Calculated properties

With rev-vdW-DF2, we obtain for the band of the symmetric Mo-F stretch of F bonded to Mo (one mode per cell) at the reacting site after the step O-MoF5* + H2O → O-MoF4(OH)* + HF (earlier: MoF6 binds at O-H and loses F as HF) on hydroxylated (-111) surface of monoclinic HfO$_2$ with 2.3 terminal OH/nm² and 2.3 bridging OH/nm² (1.3 nm² cell) (remark: other bonds also changed, which the equation doesn't show; the product may have lower forms) a mean length of the stretching bonds of 1.870 Å.
Calculations on a fluorine-on-phosphorus substitution in cubic boron phosphide with r²SCAN (remark: this charge state isn't settled) yield a Bader charge of the F atom (defect charge +2) of -0.84 e.